Crystal	Space group	System	Functional	Remark	Theoretical energy gap [eV]
ordered Si0.5Ge0.1Sn0.4	R3m, rhombohedral	at 1 GPa	HSE06 hybrid DFT	doubtful	0.28
Rh2Zr3Cd	Fmmm, orthorhombic	-	HSE06 hybrid DFT	-	0.00